Calculated properties

Sn$_2$Te$_3$S (Fmm2) / r2SCAN+D3(BJ) / isotropic shear modulus μ (Hill approximation): 9.63 GPa / modulus of elasticity (Hill average): 25.49 GPa / energy relative to the composition-weighted average of SnS$_2$ and SnTe$_2$ in their P42/nmc forms: 20.49 meV atom⁻¹ / Poisson's ratio (Hill): 0.324
MnS$_6$F$_2$ (C2/m), two-dimensional (2D) nanosheet, 1 layer / SOGGA (remark: not the ground state) / largest single-site spin moment (m$_{max}$): 4.478 μ_B
PbBi$_2$Po$_4$ (R$\bar{3}$m) / HSE06 hybrid DFT / calculated widest band gap in the vicinity of the Fermi level: 0.276 eV / calculated E$_{gap}$ (HOMO-LUMO): 0.276 eV
PdAgCu$_4$Sn$_2$ (Pm), Sn$_{Cu}^{×}$ center (site 1 of 4), 32-atom cell, from the pure elements / r2SCAN meta-GGA / E$_f$: 0.86 eV
SrPb$_2$I$_2$Br$_4$ (Pm) / rVV10 / heat of formation: -1.49 eV atom⁻¹
AuAg$_8$, (110) thin film, about 12 Å thick ({100} on the underlying cubic axes), with Cd for the outermost Ag / r2SCAN meta-GGA / workfunction: 4.14 eV
PdAg$_4$Sn (C2/m) / r2SCAN+SOC (remark: doubtful: it includes the strain energy of another functional's geometry) / heat of formation: -0.07 eV atom⁻¹
PdCu4Au2 (P-4m2) / DFT (PBEsol) / volume: 14.4 Å3/atom
Hf5Sb3 (Fmmm), neutral Hf vacancy (11-fold site), 32-atom cell, Hf-rich / r2SCAN+SOC (remark: doubtful: it includes the strain energy of another functional's geometry) / E$_f$: 2.12 eV
Ti$_3$TaAl$_2$N$_2$ (P3m1), N$_{i}^{×}$ center, 32-atom cell, from the pure elements / DFT (PBEsol) / E$_f$: -1.10 eV
CaFe$_2$Si$_2$ (I4/mmm), (101) surface plane, 7.2 Å film / DFT-LDA (remark: doubtful: it includes the strain energy of another functional's geometry) / surface energy γ: 1.97 J/m2
Mn$_4$Ir$_7$Ge$_6$ (Im$\bar{3}$m), Mg$_{Mn}$ center, 1 in 8 / DFT (PBEsol) (remark: not the ground state) / substitutional energy: -1.23 eV
HfZr2NbN4 (R-3m), (11-20) surface, 6.4 Å film / optB88-vdW / workfunction: 3.35 eV
Cd2STe (R3m), neutral S vacancy (site 3 of 4), 48-atom cell, from the pure elements / r2SCAN+D3(BJ) / E$_f$: 3.07 eV
CsCaSbCl$_6$ (P312), (11$\bar{2}$0) surface plane, 10.5 Å film / BLYP / electron affinity (EA): 3.37 eV
2H-Ag, Ni$_{Ag}$ center, 1 in 36 / r2SCAN meta-GGA (remark: doubtful) / substitutional energy: 1.01 eV
Cu$_2$ZnSiTe$_4$ (P1) / PET-OMAD-S (machine-learned potential) / volume: 26.2 Å3/atom
Nb7Ru (I4/mmm), (100) surface, 11.4 Å film / GAM (remark: doubtful: it includes the strain energy of another functional's geometry) / surface energy γ: 2.73 J/m2
Pd$_8$Al (I4/mmm), (001) surface plane, 7.7 Å film / r2SCAN meta-GGA / DOS within ~0.2 eV of E$_F$: 1.116 states/eV per atom
PbTe$_2$ (I4/mcm), (100) surface plane, 10.3 Å film / PET-MAD-S 1.6 (machine-learned potential) / surface energy γ: 0.29 J/m2
Ir$_3$Se$_2$Te$_4$ (C2/m), (110) surface plane, 7.7 Å film / BLYP (remark: doubtful: it includes the strain energy of another functional's geometry) / surface energy γ: 0.79 J/m2
PdAg (P$\bar{6}$m2), N$_{i}^{×}$ center, 36-atom cell, Pd-rich / PET-OMAD-S (machine-learned potential) / E$_f$: 1.78 eV
Mg$_4$La$_3$ (I4/mmm) / MGGAC / DOS within ~0.4 eV of E$_F$: 0.940 states/eV per atom
Ir2CoGa4 (R-3m), neutral Ir-on-Co antisite, 28-atom cell / HSE06 hybrid DFT / DOS within ~0.4 eV of E$_F$: 0.374 states/eV per atom
CaAuZn$_3$ (Cmcm), (110) surface plane, 20.5 Å film / HSE06 hybrid DFT / DOS within ~0.2 eV of E$_F$: 0.399 states/eV per atom
Sr$_3$Ga$_4$ (Immm), (010) surface plane, 7.1 Å film / PET-OMat-S (machine-learned potential) / surface energy γ: 0.57 J/m2
Ba$_2$Al$_7$Ge (P$\bar{4}$m2), V$_{Ge}^{×}$ center, 40-atom cell / DFT (PBEsol) / DOS within ~0.4 eV of E$_F$: 0.312 states/eV per atom
InAlPAs (I2$_1$2$_1$2$_1$) / DFT (PBEsol) / calculated widest band gap in the vicinity of the Fermi level: 1.202 eV / calculated E$_{gap}$ (HOMO-LUMO): 1.202 eV
CoAsO$_4$ (Imma) / DFT-LDA / effective mass of electrons: 1.06 m₀
Ga$_2$AlAsS$_3$ (Cm) / r2SCAN meta-GGA (remark: doubtful) / effective mass of electrons: 0.30 m₀
HgZn$_2$Te$_3$ (Cm), V$_{Hg}^{×}$ center (site 1 of 2), 36-atom cell / r2SCAN meta-GGA (remark: doubtful) / net spin magnetic moment per cell: 0.109 μ_B / largest single-site spin moment (m$_{max}$): 0.034 μ_B
ScPt$_2$Zn (I$\bar{4}$m2), (100) surface plane, 7.6 Å film / DFT (PBEsol) / DOS within ~0.2 eV of E$_F$: 0.553 states/eV per atom